First-principles data

NaLiS [P4/nmm]
functional: B3PW91
calculated electronic band gap: 4.62 eV

ZrIn3 [I4/mmm], +2.4% biaxial strain in the (001) plane
functional: LDA
min. optical phonon freq. at Γ (imag. as negative): 75.57 cm-1

In4B2As3Sb3 [P3m1], on the lattice of Ga4B2As3Sb3
functional: PET-OMat-S (machine-learned potential)
min. optical phonon freq. at Γ (imag. as negative): -34.32 cm-1

TaRuNiAl [F-43m]
functional: r2SCAN
density ρ: 10.91 g/cc
mean distance to the closest neighbouring atom: 2.629 angstrom
lattice parameter a: 6.072 angstrom
avg. NN distance at the Ta site (8 neighbors): 2.629 angstrom

Sc2Al2BiSb [I4mm]
functional: r2SCAN
density of states within about 0.2 eV of the Fermi energy: 0.403 states/eV per atom

LaPtSn [P-6m2], -3.6% biaxial strain in the (11-20) plane, other dimensions held
functional: r2SCAN
calculated electronic band gap: 0.00 eV

YLuO3 [R32]
functional: PBEsol
static k value: 15.6

GaAl7N4P4 [R3m]
functional: HSE12s+SOC
calculated electronic band gap: 0.28 eV

CdB2SiO6 [R-3], in the CdB2GeO6 lattice
functional: GW (G0W0@r²SCAN)
calculated electronic band gap: 6.10 eV

L12 PtPd3 [Pm-3m], -1% biaxial strain in the (001) plane
functional: PET-OMat-S (machine-learned potential)
strain energy per atom: 1.199 meV per atom
direction-averaged in-plane stress σip (positive for tension): -1.317 GPa

AgCu2AsSe4 [I-42m]
functional: MACE-MPA-0 (machine-learned potential)
remark: without LO-TO splitting
highest-frequency Γ mode without LO–TO splitting: 220 cm-1

AgCuZnAl [F-43m]
functional: HSE06
remark: without LO-TO splitting
highest-frequency Γ mode without LO–TO splitting: 232 cm-1

TaNb6Zn [Pm-3]
functional: PBEsol
νH: 0.356
longitudinal wave speed cL in a polycrystal: 5.150 km s⁻¹
aggregate shear-wave velocity VS: 2.437 km s⁻¹
θD from elastic constants: 315.6 K

Ti2Cu [P2_1/m]
functional: OFR2
density of states within about 0.2 eV of the Fermi energy: 1.123 states/eV per atom

Y6AsPSe4 [C2/m]
functional: HSE06
density of states within about 0.4 eV of the Fermi energy: 0.350 states/eV per atom

V2SiSb3 [P-4m2]
functional: MS2
atomic volume: 18.1 Å³/atom

MoTaW4 [Cmmm]
functional: EAM (force field)
min. optical phonon freq. at Γ (imag. as negative): 127.9 cm-1

InGa3N4 [R3m], +2.25% shear strain between [1-100] and [11-20]
functional: GFN1-xTB (tight binding)
remark: without LO-TO splitting
highest-frequency Γ mode without LO–TO splitting: 510 cm-1

Pd2Te [P6_3/mmc]
functional: SOGGA
density of states within about 0.2 eV of the Fermi energy: 0.559 states/eV per atom

Sr2MnO2Cl2 [I4/mmm], [001] axis strained uniaxially by -0.8%
functional: r2SCAN
remark: without LO-TO splitting
highest-frequency Γ mode without LO–TO splitting: 489 cm-1

Al2Ga3P3Se3 [Pm]
functional: optB88-vdW
electron band mass: 0.24 m_e

MgGa2Te4 [P-42m]
functional: PBEsol+D3
min. optical phonon freq. at Γ (imag. as negative): 41.56 cm-1

Sr3CaCl8 [I4/mmm]
functional: SevenNet-0 (machine-learned potential)
second-order elastic constant C44: 7.94 GPa
νH: 0.339
longitudinal wave speed cL in a polycrystal: 4.351 km s⁻¹
aggregate shear-wave velocity VS: 2.150 km s⁻¹
θD from elastic constants: 235.4 K

MoGe [Pm-3m]
functional: PET-OMat-S (machine-learned potential)
remark: without LO-TO splitting
highest-frequency Γ mode without LO–TO splitting: 191 cm-1